CrO2H (R-3m), start: HSE06 / G₀W₀@HSE06 / bandgap from single-shot GW on top of HSE06: 5.58 eV / spin-conserving Eg^dir (G0W0/HSE06): 5.67 eV / energy separation between spin-up and spin-down conduction band minima from one-shot GW on HSE06: 0.00 eV / exchange splitting of the valence band maximum from G0W0 on top of HSE06: 0.00 eV [measured: CrO2H (phase not stated): optical gap = 3.0 eV (n-type inner layer of passive film on Cr, pH 8.5 buffer, photocurrent spectroscopy)]